Relaxed structures from a DFT study of gaseous Ni(vtms)(CO)3; name: tricarbonyl(vinyltrimethylsilane)nickel

They can include metastable forms and fragments. An ion may have rearranged or come apart. Learned potentials proposed many of the starting structures.

The neutral form of Ni(vtms)(CO)3 (8 C, 12 H, 1 Ni, 3 O and 1 Si atoms, singlet), relaxed in ωB97X-D3(BJ):
25
pbc="F F F"
Ni 1.896 -0.082 0.987
C 1.415 1.439 -0.443
C 0.27 1.122 0.258
Si -1.107 0.046 -0.418
C -1.586 -1.325 0.762
C -0.616 -0.657 -2.083
C -2.592 1.168 -0.649
H 1.621 0.99 -1.42
H 2.007 2.326 -0.198
H 0.013 1.783 1.096
H -1.808 -0.925 1.765
H -2.493 -1.835 0.399
H -0.792 -2.079 0.867
H -1.449 -1.257 -2.484
H -0.411 0.148 -2.806
H 0.267 -1.31 -2.037
H -3.448 0.611 -1.062
H -2.909 1.608 0.31
H -2.36 1.996 -1.339
C 1.107 -0.372 2.595
O 0.622 -0.553 3.61
C 2.008 -1.667 0.053
O 2.134 -2.677 -0.457
C 3.577 0.557 1.259
O 4.634 0.946 1.435

The cation of Ni(vtms)(CO)3 (8 C, 12 H, 1 Ni, 3 O and 1 Si atoms, charge +1, doublet), relaxed in ωB97X-D3(BJ):
25
pbc="F F F"
Ni -1.405 -0.473 -1.573
C -0.45 1.615 -1.308
C -0.666 1.098 -0.061
Si 0.679 0.298 1.026
C 0.917 1.465 2.455
C 0.089 -1.366 1.643
C 2.235 0.138 0.009
H 0.517 1.499 -1.811
H -1.164 2.294 -1.792
H -1.611 1.379 0.43
H -0.008 1.58 3.041
H 1.696 1.081 3.133
H 1.231 2.462 2.111
H 0.804 -1.747 2.389
H -0.888 -1.289 2.147
H 0.017 -2.132 0.855
H 2.121 -0.479 -0.895
H 3.02 -0.333 0.622
H 2.613 1.126 -0.299
C -2.051 -0.171 -3.411
O -2.434 0.002 -4.453
C -2.599 -1.474 -0.368
O -3.295 -2.057 0.293
C -0.07 -1.866 -1.981
O 0.701 -2.651 -2.201

The anion of Ni(vtms)(CO)3 (8 C, 12 H, 1 Ni, 3 O and 1 Si atoms, charge -1, doublet), relaxed in ωB97X-D3(BJ):
25
pbc="F F F"
Ni 1.753 -0.462 1.837
C 1.768 0.775 0.081
C 0.42 1.253 -0.09
Si -0.934 0.297 -0.848
C -2.021 -0.637 0.388
C -0.268 -0.971 -2.073
C -2.12 1.444 -1.778
H 2.134 0.081 -0.69
H 2.523 1.543 0.309
H 0.148 2.156 0.477
H -2.446 0.06 1.129
H -2.856 -1.155 -0.118
H -1.43 -1.384 0.94
H -1.092 -1.526 -2.554
H 0.324 -0.478 -2.861
H 0.382 -1.701 -1.567
H -2.985 0.891 -2.183
H -2.504 2.226 -1.102
H -1.606 1.947 -2.614
C 0.545 0.277 2.939
O -0.24 0.77 3.624
C 1.349 -2.088 1.217
O 1.112 -3.132 0.786
C 3.465 -0.216 2.287
O 4.579 0.031 2.465
